* reaction Rh(cod)(Cp)* → Rh(cyclo[CH2CH2CHCHCH2CHCHCH])(Cp)* + H* on Rh(111) precovered with 3.8 NH per nm², 1.57 nm² cell, cod: 1,5-cyclooctadiene: harmonic transition-state theory on r2SCAN+rVV10//rev-vdW-DF2 (remark: the same calculation in rev-vdW-DF2 missed its lab check on clean surfaces' barriers; the slab's lower magnetic state isn't used; may be too fast, as any rise to the separated fragments isn't counted) log10 of the forward rate constant in s⁻¹ at 200 °C 9.1, log10 of the forward rate constant in s⁻¹ at 300 °C 9.8, log10 of the forward rate constant in s⁻¹ at 400 °C 10.4
* reaction Mo(Cp)* → Mo* + (Cp)* on Mo(111): harmonic transition-state theory on optB88-vdW//rev-vdW-DF2 (remark: the same calculation in rev-vdW-DF2 missed its lab check on barriers; DFT didn't follow the whole path) log10 of the forward rate constant in s⁻¹ at 200 °C 0.7, log10 of the forward rate constant in s⁻¹ at 300 °C 2.7, log10 of the forward rate constant in s⁻¹ at 400 °C 4.2, log10 of the reverse reaction rate per site in s⁻¹ at unit coverages and 300 °C 6.8
* the reaction COH* → CO* + H* on Ru(10-15): harmonic transition-state theory on RPBE//rev-vdW-DF2 log10 of the forward rate constant in s⁻¹ at 200 °C 9.7, log10 of the forward rate constant in s⁻¹ at 300 °C 10.2, log10 of the forward rate constant in s⁻¹ at 400 °C 10.6, log10 of the reverse reaction rate per site in s⁻¹ at unit coverages and 300 °C 1.7